Calculated properties

| formula | symmetry | case | method | remark | formation energy [eV] |
|---|---|---|---|---|---|
| Ag$_2$Cr$_3$TaS$_8$ | R$\bar{3}$m | neutral Cr-on-Ag antisite ($\mathrm{Cr_{Ag}}$), 28-atom cell, μ$_i$ = μ$_i$(pure element) | DFT-PBEsol | - | 0.0 |
| Mg$_2$Pd$_9$Au | P4/mmm | neutral Mg-on-Pd antisite ($\mathrm{Mg_{Pd}}$) (site 1 of 4), 24-atom cell, μ$_i$ = μ$_i$(pure element) | hybrid DFT (HSE06) | doubtful: it includes the strain energy of another functional's geometry | -2.0 |
| Nb$_2$Pt$_9$Au | P4/mmm | neutral Nb vacancy defect ($\mathrm{v_{Nb}}$), 24-atom cell, μ$_i$ = μ$_i$(pure element) | hybrid DFT (HSE06) | doubtful: it includes the strain energy of another functional's geometry | 4.3 |
| MnFeSi | P3m1 | neutral Fe vacancy defect ($\mathrm{v_{Fe}}$) (next to 2 Mn and 6 Si), 36-atom cell, μ$_i$ = μ$_i$(pure element) | DFT (r2SCAN) | not the ground state; doubtful | 1.4 |
| K$_2$SCl$_6$ | Fm$\bar{3}$m | neutral Cl-on-S antisite ($\mathrm{Cl_{S}}$), 36-atom cell, μ$_i$ = μ$_i$(pure element) | SevenNet-0 (machine-learned potential) | - | 2.2 |
| stillwellite-type strontium borophosphate | - | neutral H interstitial ($\mathrm{H_{i}}$), 24-atom cell, μ$_i$ = μ$_i$(pure element) | DFT-PBEsol | - | 2.7 |
| Y8GaTe4S3 | R-3m | neutral Y vacancy (3-fold site), 32-atom cell, from the pure elements | DFT-PBEsol | - | 1.9 |
| CsRbC2 | Pnma | neutral C vacancy, 32-atom cell, from the pure elements | DFT-PBEsol | - | 3.3 |
| RhCu | P4/nmm | neutral Cu-on-Rh antisite, 32-atom cell, Rh-rich | hybrid DFT (HSE06) | doubtful: it includes the strain energy of another functional's geometry | 0.1 |
| CaPtAl | Pbcm | neutral Pt-on-Al antisite ($\mathrm{Pt_{Al}}$), 24-atom cell, μ$_i$ = μ$_i$(pure element) | DFT (r2SCAN) | - | 0.3 |
| La$_2$Zn$_4$Al$_3$Si | P$\bar{4}$m2 | neutral Si vacancy defect ($\mathrm{v_{Si}}$), 40-atom cell, μ$_i$ = μ$_i$(pure element) | DFT (r2SCAN) | - | 1.0 |
| RhPoBr | - | neutral Br vacancy in a sheet, 36-atom cell, from the pure elements | DFT-PBEsol | - | 2.6 |
| Mo$_3$SnS$_5$Se$_3$ | P3m1 | neutral S vacancy defect ($\mathrm{v_{S}}$) (site 4 of 5), 36-atom cell, μ$_i$ = μ$_i$(pure element) | HSE06+D3(BJ) | doubtful: it includes the strain energy of another functional's geometry | -0.4 |
| Si$_4$C$_3$Ge | Pm | neutral Ge vacancy defect ($\mathrm{v_{Ge}}$) (site 2 of 2), 32-atom cell, μ$_i$ = μ$_i$(pure element) | SCAN | doubtful: it includes the strain energy of another functional's geometry | 0.1 |
| MoSi$_5$C$_6$ | P3m1 | neutral Si vacancy defect ($\mathrm{v_{Si}}$) (site 4 of 5), 48-atom cell, μ$_i$ = μ$_i$(pure element) | hybrid DFT (HSE06) | doubtful: it includes the strain energy of another functional's geometry | 7.5 |
| NbWMo$_{14}$ | P4/mmm | neutral Mo vacancy defect ($\mathrm{v_{Mo}}$) (site 4 of 5), 32-atom cell, μ$_i$ = μ$_i$(pure element) | DFT (r2SCAN) | - | 3.5 |
| Cd$_3$SnSe$_4$ | P4/mmm | neutral Se-on-Cd antisite ($\mathrm{Se_{Cd}}$) (site 1 of 2), 32-atom cell, μ$_i$ = μ$_i$(pure element) | BEEF-vdW | doubtful: it includes the strain energy of another functional's geometry | 1.9 |
| MgLaCuZn | F-43m | neutral Cu-on-Mg antisite, 32-atom cell, from the pure elements | hybrid DFT (HSE06) | doubtful: it includes the strain energy of another functional's geometry | 0.9 |
| Ca$_2$PtO$_4$ | Pbam | neutral O vacancy defect ($\mathrm{v_{O}}$) (next to 4 Ca and 1 Pt), 28-atom cell, μ$_i$ = μ$_i$(pure element) | DFT (LDA) | doubtful: it includes the strain energy of another functional's geometry | 4.3 |
| Ru2PtAl3 | Cmmm | neutral N interstitial, 24-atom cell, from the pure elements | SOGGA | doubtful: it includes the strain energy of another functional's geometry | 1.3 |
| Mg$_3$Pd$_{12}$Ag | P4/mmm | neutral H interstitial ($\mathrm{H_{i}}$), 32-atom cell, μ$_i$ = μ$_i$(pure element) | DFT-PBEsol | - | -0.5 |
| Ti$_6$Ni$_7$ | R$\bar{3}$m | neutral Ti vacancy defect ($\mathrm{v_{Ti}}$) (15-fold site), 52-site supercell, μ_Ti at the Ti-rich limit | DFT-PBEsol | - | 3.0 |
| Sn$_2$Ge$_3$SiN$_8$ | R3m | neutral H interstitial ($\mathrm{H_{i}}$), 28-atom cell, μ$_i$ = μ$_i$(pure element) | SCAN+rVV10 | doubtful: it includes the strain energy of another functional's geometry | 1.6 |
| CaAu$_2$Si$_2$ | I4/mmm | neutral Ca vacancy defect ($\mathrm{v_{Ca}}$), 25-atom cell, μ$_i$ = μ$_i$(pure element) | PET-OMAD-S (machine-learned potential) | - | 3.3 |
| TaW$_3$S$_3$Se$_5$ | P3m1 | neutral Ta-on-W antisite ($\mathrm{Ta_{W}}$) (next to 6 Se), 36-atom cell, μ$_i$ = μ$_i$(pure element) | r2SCAN+D3(BJ) | - | -0.7 |
| Cd5Zn2Se3Te4 | R3m | neutral Cd vacancy (site 1 of 5), 42-atom cell, from the pure elements | r2SCAN+rVV10 | doubtful: it includes the strain energy of another functional's geometry | 3.7 |
| Y$_3$Si$_2$ | P4/mbm | neutral Y vacancy defect ($\mathrm{v_{Y}}$) (6-fold site), 30-site supercell, μ_Y at the Y-rich limit | hybrid DFT (HSE06) | doubtful: it includes the strain energy of another functional's geometry | 2.8 |
| SrMg4La5 | P4/mmm | neutral Mg-on-La antisite (13-fold site), 40-atom cell, from the pure elements | DFT (r2SCAN) | doubtful | 0.1 |
| MgCd2Zn4S7 | Cm | neutral S vacancy (site 6 of 7), 28-atom cell, from the pure elements | WC | doubtful: it includes the strain energy of another functional's geometry | 3.5 |
| Fe$_5$Co$_3$B$_8$ | Pm | neutral Fe vacancy defect ($\mathrm{v_{Fe}}$) (site 3 of 5), 32-atom cell, μ$_i$ = μ$_i$(pure element) | hybrid DFT (HSE06) | doubtful: it includes the strain energy of another functional's geometry | 1.8 |
| Al6AsSb5 | Cm | neutral Sb-on-Al antisite (site 3 of 6), 48-atom cell, from the pure elements | DFT (r2SCAN) | - | 2.1 |
| YSc4AlN6 | P2/m | neutral Sc vacancy (site 2 of 2), 24-atom cell, from the pure elements | hybrid DFT (HSE06) | doubtful: it includes the strain energy of another functional's geometry | 10.0 |